DFT results

According to r²SCAN, RuRh₃Al₄ (space group Pmmm) has an average DOS within approximately ±0.4 eV of the Fermi level of 0.179 states/eV per atom. At the r2SCAN+D3(BJ)-ATM level, ZrTi₃S₄Se₄ (space group Cm) (remark: doubtful: it includes the strain energy of another functional's geometry) shows a heat of formation of -1.50 eV per atom. According to MACE-MPA-0 (machine-learned potential), ScAlSe₂Te (space group Imm2) has a volume per atom of 26.1 Å³ per atom. At the GGA-PBEsol level, the Y₄BiTe₃ (100) surface (space group I4/mmm) (12.2 Å slab) shows an average DOS within approximately ±0.2 eV of the Fermi level of 0.504 states/eV per atom. At the GGA-PBEsol level, the SrScCuTe₃ (010) surface (space group P2₁/m) (10.5 Å slab) shows a calculated bandgap of 0.49 eV. At the HISS level, the (100) surface of Ba2SnBi2 (space group Cmc21) (7.0 Å film) (remark: doubtful) shows an electron affinity χ of 2.70 eV. At the GAM level, the SrPt₂Zn₄ (100) surface (space group P4₂/mnm) (11.5 Å slab) shows a calculated bandgap of 0.00 eV. At the vdW-DF-C09 level, the neutral sulfur vacancy (site 5 of 5) in Cd₂Zn₅S₅Te₂ (space group R3m) (42-atom simulation cell) shows a calculated widest band gap in the vicinity of the Fermi level of 0.760 eV and a calculated highest occupied to lowest unoccupied eigenvalue gap of 0.760 eV. At the r²SCAN level, a neutral germanium interstitial in MgLa₂Ni₄Ge₃ (space group P4̄m2) (30-atom simulation cell) (remark: doubtful: a label or description may not fit the structure that was computed) shows a largest host-atom relaxation distance of 2.306 angstrom. At the GGA-PBEsol level, the Mg₂PdBi (110) surface (space group P4/mmm) (4.6 Å slab) shows a surface energy γ of 0.77 J/m². At the r2SCAN+SOC level, a silver-on-molybdenum substitution (site 2 of 3) in Nb₂W₂Mo₃C₇ (space group P3m1) (11.1% Ag-doped) shows an average DOS within approximately ±0.4 eV of the Fermi level of 0.357 states/eV per atom. At the r²SCAN level, P substituting for Cd in ilmenite CdSnO3 (space group R-3) (1 in 8) shows a cell length a of 5.467 angstrom, a length of lattice vector c of 15.34 angstrom, a doped-site bond distance d_avg, averaged over the 6 nearest neighbours of 2.366 angstrom and a volumetric strain based on volume per atom of 1.763 %. According to GGA-PBEsol, Au substituting for Cu in CaCu3Ir4O12 (space group Im-3) (1 in 6) has a substitution energy of 1.53 eV. According to r²SCAN, an antimony-on-sulfur substitution (next to 5 Cd and 1 Sn) in Cd₃SnS₄ (space group P4/mmm) (site fraction 1/16) has a substitution energy of 1.90 eV. According to HSE, the (100) surface of BeZn4Se3Te2 (space group Imm2) (8.1 Å film) has a calculated lowest direct bandgap of 2.619 eV. At the HSEsol level, a sheet of Sn2Ge2S3Se5 (space group Pm) (2 layers) shows a calculated lowest direct bandgap of 1.047 eV.